formula & symmetry & system & method & remark & result \\
\hline
baddeleyite (zirconia) & - & aluminum atom occupying a zirconium lattice site complexed with a scandium atom occupying a zirconium lattice site, charge -1, spin 1/2, about C1 symmetry, nucleus: Zr with 7 O at 2.06 to 2.31 Å, 4.01 Å from the atom with the most spin & hybrid DFT (HSE06) & this charge is never the stable one; the isotropic part is numerically unsure by about 3 MHz; the isotropic part lacks core polarization & smallest-magnitude principal value of the ⁹¹Zr hyperfine tensor -0.34 MHz; ⁹¹Zr hyperfine interaction tensor eigenvalue of second-largest magnitude -0.39 MHz; ⁹¹Zr hyperfine interaction tensor eigenvalue of greatest magnitude -0.88 MHz \\
Mo(CO)6 adsorbed on GaN(0001), with NH2 on three in four of the top Ga atoms and NH3 on the rest & - & coverage 0.95 per nm², intact & ωB97M-V//r2SCAN+rVV10 & not checked against measurements; the slab has an unscreened polarization field & E$_{slab}$+ads − E$_{slab}$ − E$_{ads}$,free -0.50 eV \\
cassiterite (tin dioxide) & - & indium atom occupying a tin lattice site complexed with an indium atom occupying a tin lattice site, charge -1, spin 1/2, about Cs symmetry, nucleus: Sn with 6 O at 2.01 to 2.12 Å, 2.12 Å from the atom with the most spin & PBEsol on HSE06 geometries & the isotropic part lacks core polarization & a$_{iso}$(¹¹⁹Sn) 162 MHz; anisotropic ¹¹⁹Sn hyperfine coupling constant b (A∥ = a + 2b) 3.75 MHz \\
Ge–Si bond oxidation in GeH$_{2}$(OH)-SiH$_{3}$ (SiGe cluster model) by aqueous H$_{2}$SO$_{5}$ & - & stepwise oxidation mechanism, with 3 additional explicit waters, etchant as a preformed complex at 1 M & r2SCAN-D4/SMD//B3LYP-D4 & this method missed its lab check & Gibbs energy change ΔG for forming the prereaction complex from the separated reactants at 25 °C 10.1 kJ mol⁻¹; G$_{rel}$ (intermediate, scissile bond intact, 25 °C, zero at separated reactants) 66.8 kJ mol⁻¹; Gibbs energy of the second transition state relative to the separated reactants (Ge-O forms, Ge-Si breaks, O-O breaks and H transfer, 25 °C) 63.0 kJ/mol; relative Gibbs energy of the post-reaction complex (25 °C, separated reactants as zero) -437.9 kJ mol⁻¹ \\
otherwise hydrogen-saturated 2×1 silicon (001) surface & - & band of the bend of H bonded to Ge and Si (the higher in wavenumber of 2 such; one mode per cell) at the reacting site after the step Cl* + H* → HCl(g) (with both atoms from the first of two neighbouring top atoms that aren't dimerised (SiH-Cl and GeH-H); each site atom also has an outer H), supercell cross-section 2.4 nm² & r2SCAN+rVV10 & not checked against measurements; the product may have lower forms & I$_{IR}$ per cell (E ⊥ surface) 0.1 km/mol \\
amorphous organosilicate dielectric (SiCOH) averaging 0.33 methyl groups per silicon atom (simulated as Si$_{30}$C$_{10}$O$_{55}$H$_{30}$) & - & reaction Si-CH3 + HBr → Si-Br + CH4 of one molecule with one Si-CH3 bond, initial state with the molecule beside one typical 1.83 Å bond, which joins the target Si (neighbors: 3 O, 1 C) to the leaving C (neighbors: 3 H, 1 Si, angles to this bond 110°, 110° and 112°) & r2SCAN+rVV10 & the glass is a bond-switching model & internuclear distance r between the attacked silicon and the leaving carbon 1.84 Å; internuclear distance r between the attacked silicon and the bromine of the attacking molecule 3.73 Å; distance between the Br of the molecule and the transferred H 1.44 Å; d(C_leaving–H_transferred) 2.87 Å \\
vertically stacked bilayer of HfSSe over ZrS$_{2}$ (HfSSe ordered Se-Hf-S from below) at the midway point between AbC AcB and AbC BaC stacking & - & site order bottom to top, uppercase = anion, coherently strained layers & rev-vdW-DF2 & not checked against measurements & potential step (top vacuum minus bottom vacuum) 53.0 mV \\
gallium arsenide (GaAs) & - & silver interstitial, in the lowest-energy configuration along its migration path & DFT-PBEsol & a rival form or path lies close; the same calculation in r2SCAN missed its lab check & isotropic elastic dipole in charge state +1 with the Fermi level at the VBM (positive for lattice expansion) 7.5 eV \\
bare (001) surface of monoclinic HfO$_{2}$ & - & surface O atom (bonded to 2 Hf, and to Al of the adsorbate; level with the adsorbate-free surface's top heavy atom) beside intact adsorbed AlMe3, surface concentration Γ = 0.95 nm⁻² & r2SCAN+rVV10 & the surface is metastable, as it has a lower form; at best metastable, as a reacted form is lower & minimum bond distance r$_{min}$(O–Hf) 2.05 Å; O-Hf bond length (max) 2.18 Å; r(O_surf–Al_ads) 1.80 Å \\
Ge4Se3S & P-1 & Er on Ge's site, an ordered alloy, on the 2i site with 1 S + 2 Se neighbours at a mean 2.53 Å & DD-RSH-CAM & - & d$_{min}$(Er–S), q = +1 2.73 Å; distance of the Er atom from the lattice site, charge +1 0.45 Å \\
bare Ni(111) substrate & - & ordered monolayer of the phosphonic acid C11H26NO3P (R-PO(OH)2 → RPO3H* + ½ H2, R = 11-aminoundecyl) & optB88-vdW on rev-vdW-DF2 geometries & this kind of calculation missed its lab check & packing density with the lowest energy per molecule among 3.21, 3.85 and 4.81 4.81 molecules/nm² \\
amorphous Ga-Zn oxide (Ga:Zn = 5:1) & - & O atom (neighbours Ga at 1.86 Å (which has 4 O), Ga at 1.86 Å (4 O), Ga at 1.97 Å (4 O); 2.4 Å from the defect) at an O vacancy (charge 0; the missing O was bonded to 3 Ga; nearest metals Ga at 1.4 Å, Ga at 1.6 Å, Ga at 2.0 Å, Ga at 2.8 Å and Zn at 3.1 Å) & r2SCAN with a full core hole & such values missed their lab check; a learned potential made the glass & shift in the O K-edge absorption threshold with respect to the same atom without the defect -0.20 eV; O K-edge absorption centroid shift relative to the same atom without the defect -0.10 eV \\